Calculated properties

formula & space group & method & ⟨ħω_p⟩ [eV] \\
\hline
HfNi4Pt & F-43m & r2SCAN, from the Fermi surface & 3.11 \\
TaFeIr$_2$Al$_2$ & #164 & r2SCAN, from the Fermi surface & 2.96 \\
Y4ZrNi25 & Cmmm & r2SCAN, from the Fermi surface & 3.60 \\
TaNi & R-3m & r2SCAN, from the Fermi surface & 1.84 \\
NiSbAs & #198 & r2SCAN, from the Fermi surface & 2.32 \\
tau-manganese aluminum & - & r2SCAN, from the Fermi surface & 4.15 \\
MnFe$_5$Co$_6$ & #71 & r2SCAN, from the Fermi surface & 5.71 \\
B2 HfNi & #221 & r2SCAN, from the Fermi surface & 6.04 \\